Computed values

- ordered AlSb0.75As0.25 (P-43m, #215), Te dopant on a Sb site (Te_Sb), alloy with ordered site occupancies: r2SCAN+rVV10 Bader charge of the Te atom in charge state +1 -1.45 e
- GaAl3P4 (P-43m), Te on P's site, an ordered alloy: DFT-r2SCAN Bader charge of the Te atom in charge state +1 -1.26 e